| crystal | case | method | remark | IAO-derived net atomic charge q(O) in the ground state [e] |
|---|---|---|---|---|
| HfO2/SiO2 bilayer on (001)-oriented Si0.75Ge0.25 epitaxially strained to the Si lattice | O atom (bonded to 2 Si at 1.66 Å with an angle of 165°; 3.2 Å from the defect's centre; 2.8 Å into the amorphous SiO2 from the SiO2/HfO2 interface nearest the channel's lower face) at a Si dangling bond (backed by two Ge and one Si) with added F (charge 0; at the Si0.75Ge0.25/SiO2 interface at the channel's lower face) in a stack | HSE | one small model of the interface; the alloy is an ordered stand-in | -0.89 |
| amorphous InGaZnO4 with an amorphous SiO2 overlayer | O atom (bonded to 1 H at 0.97 Å, 1 Zn at 2.12 Å and 2 In at 2.16 to 2.26 Å; bonded to the added H; 2.1 Å into the amorphous InGaZnO4 from the interface) at a Ga vacancy with added 2 H (charge +1; 2.1 Å into the amorphous InGaZnO4 from the interface) in a stack | HSE | one small model of the interface; includes a wider rearrangement of the stack; an unsure alignment; atoms move off their sites | -0.84 |